Within LAK on r2SCAN geometries, an O atom (bonded to 1 In and 3 Zn; 3.58 Å from the defect) at interstitial H (charge -1; as H on metal; nearest metals Zn at 1.7 Å, Zn at 1.7 Å, Zn at 2.6 Å, In at 3.0 Å and Zn at 3.1 Å) in amorphous In-Zn oxide (In:Zn = 1:3) (remark: such values missed their lab check; a learned potential made the glass; usually not the lowest form at this charge; includes a lasting rearrangement of the glass) is found to have a ¹⁷O QCC (C_Q) of -1.66 MHz.

An O atom (bonded to 1 Ga and 2 Zn; 3.81 Å from the defect) at interstitial H (charge -1; as a hydroxyl; nearest metals Zn at 2.5 Å, In at 2.6 Å, Zn at 2.6 Å, In at 3.0 Å and Zn at 3.0 Å) in low-density a-InGaZnO4 (ρ = 4.75 g/cm³) was studied in LAK on r2SCAN geometries (remark: such values missed their lab check; a learned potential made the glass; it may ionize in a larger cell; metals trap two of the electrons, and in HSE06 such forms are almost never as stable as charge +1), where its ¹⁷O QCC (C_Q) equals 4.77 MHz.

Within LAK on r2SCAN geometries, an O atom (bonded to 3 Ga at 1.85 to 2.02 Å) in Ga2O3 in the amorphous state (non-defective cell, melt-quench realization 2) (remark: such values missed their lab check; a learned potential made the glass) is found to have a ¹⁷O QCC (C_Q) of 4.98 MHz.

Within r2SCAN with semicore states, an O atom (bonded to 2 In, 1 Ga and 1 Zn at 1.88 to 2.27 Å) in a-InGaZnO (In:Ga:Zn = 3:1:2) (non-defective cell, melt-quench realization 4) (remark: such values missed their lab check; a learned potential made the glass; the sign means little, as η is near 1) is found to have a ¹⁷O QCC (C_Q) of -2.24 MHz.